First-principles data

gas-phase reaction GaCl2(NEtMe) → GaCl(NEtMe) + Cl; PBE0-D3(BJ); Ga-Cl distance to the leaving ligand in the reactant: 2.120 Å; total Wiberg-Mayer bond order to the leaving ligand: 0.97; relaxed force constant of the bond that breaks: 251 N/m; Bader charge on the leaving ligand in the reactant: -0.58 e; electronic dissociation energy to unrelaxed fragments: 429 kJ/mol